[r2SCAN+U] CaV4O10 (space group Pmm2): root-mean-square displacement of Ca along one axis at 298 K = 0.088 Å, root-mean-square displacement of V along one axis at 298 K = 0.081 Å, root-mean-square displacement of O along one axis at 298 K = 0.107 Å
[r2SCAN meta-GGA] Sr6Co(CN2)2N3 (space group P21212), at 300 K: κ_L ∥ c (within one 100 nm grain) = 2.1 W/(m K)
[r2SCAN meta-GGA] LiSr2OsN4 (space group P21/m): magnitude of e²qQ/h at the Os site = 333 MHz, frequency of the uppermost Os NQR line = 170 MHz
[r2SCAN meta-GGA] GaP3O9 (space group P21/c), at 600 K: 4ph percentage of the scattering rate of heat-carrying modes = 17, percent of lattice heat conduction due to interband phonon tunneling = 37
[r2SCAN meta-GGA] Th2OsZn (space group P21/m): main component V_zz of the EFG tensor at Os = 25.0 ×10²¹ V/m², (V_xx − V_yy)/V_zz at the Os site = 0.95, magnitude of e²qQ/h at the Os site = 520 MHz, frequency of the uppermost Os NQR line = 297 MHz
[r2SCAN meta-GGA] Sr3NiIr2O9 (space group P-3m1), 193Ir Mössbauer parameters: ΔE_Q(Ir) = -0.30 mm/s, main component V_zz of the EFG tensor at Ir = -1.97 ×10²¹ V/m², (V_xx − V_yy)/V_zz at the Ir site = 0.00
[HSE06 + spin-orbit coupling] magnetoplumbite-type CaAl12O19, valence-band holes: peak thermoelectric power factor per relaxation time at 300 K = 4.7 ×10¹⁰ W/(m K² s), peak thermoelectric power factor per relaxation time at 600 K = 7.0 ×10¹⁰ W/(m K² s), peak thermoelectric power factor per relaxation time at 900 K = 7.6 ×10¹⁰ W/(m K² s)
[r2SCAN with HSE06 band edges] KErO2 (space group R-3m), native potassium interstitial (K_{i}), in the growth that favours it most (remark: further charges may be stable): formation energy E_f of the defect with charge +1 for a Fermi level at the top of the valence band = -0.38 eV
[r2SCAN+U shifted to the HSE06 gap] PaMo5O16 (space group P2): direct absorption coefficient at 589 nm = 12 per μm
[r2SCAN + spin-orbit coupling] MnRh6Al5 (space group Cmmm): MAE density = 0.044 MJ/m³, magnetocrystalline anisotropy energy = 0.044 meV per magnetic atom, anisotropy field = 0.32 T
[r2SCAN with HSE06 band edges] K2Zr(BO3)2 (space group R-3m), barium substitutional on potassium (BaK), in the growth that favours it most (remark: further charges may be stable): formation energy E_f of the defect with charge 0 for a Fermi level at the top of the valence band = 0.90 eV
[r2SCAN + spin-orbit coupling] La2Mg4FeCu (space group Amm2): MAE density = 0.16 MJ/m³, magnetocrystalline anisotropy energy = 0.19 meV per magnetic atom